Simulation summary

We ran r2SCAN on tetragonal Sr$_2$Pt$_4$Sb$_3$As (P$\bar{4}$m2) and found that its bandwidth of hyperbolic dispersion is 0.00 eV and its mean imaginary dielectric constant ε₂ due to interband transitions at wavelengths of 800 to 2500 nm is 33.
When monoclinic Sc$_2$PdZn$_6$ (C2/m) is calculated with r2SCAN, the bandwidth of hyperbolic dispersion is 0.00 eV and the mean imaginary dielectric constant ε₂ due to interband transitions at wavelengths of 800 to 2500 nm is 51.
When Sc4RhCu2Zn (R-3m) is calculated with r2SCAN, the bandwidth of hyperbolic dispersion is 0.00 eV and the mean imaginary dielectric constant ε₂ due to interband transitions at wavelengths of 800 to 2500 nm is 27.
When orthorhombic CaAgAu (Pnma) is calculated with r2SCAN, the bandwidth of hyperbolic dispersion is 0.00 eV and the mean imaginary dielectric constant ε₂ due to interband transitions at wavelengths of 800 to 2500 nm is 31.